Q: What does r²SCAN give for As2OYb4 (space group I4/mmm)?
A: The formation enthalpy is -1.89 eV per atom.

Q: What does GGA-PBEsol give for CaGaLi2 (space group Fm-3m)?
A: The formation enthalpy is -0.22 eV per atom.

Q: What does r²SCAN give for CoGaRh2 (space group P4/mmm)?
A: The formation enthalpy is -0.39 eV per atom.

Q: What does r²SCAN give for ordered K0.4Na0.6AuH3 (space group Fmmm)?
A: The formation enthalpy is -0.18 eV per atom.

Task: estimate the r2SCAN+rVV10 result for As2Ga2MgS4 (space group P-3m1).
Answer: formation enthalpy -0.83 eV per atom

Task: estimate the r²SCAN result for B2Rh3Sr (space group P6/mmm).
Answer: formation enthalpy -0.61 eV per atom

Q: What does r²SCAN give for Na7Ag (space group Fm-3m)?
A: The formation enthalpy is 0.07 eV per atom.

Q: What does GGA-PBE give for zirconium(II) bromide (ZrBr2) (space group P-3m1)?
A: The formation enthalpy is -1.21 eV per atom.
Measurements on ZrBr2 (phase not stated) find a formation enthalpy of -404.6 kJ/mol, or -1.398 eV/atom.

Q: What does r2SCAN+rVV10 give for lithium metavanadate (LiVO3) (space group R3c)?
A: The formation enthalpy is -2.55 eV per atom.

Q: What does r²SCAN give for SrPd9Sb2P3 (space group P4mm)?
A: The formation enthalpy is -0.57 eV per atom.

Task: estimate the HSE result for cesium tetrafluoridobromate(III) (CsBrF4) (space group C2/m).
Answer: formation enthalpy -1.62 eV per atom

Q: What does r²SCAN give for NaPd3 (space group R-3m)?
A: The formation enthalpy is -0.07 eV per atom.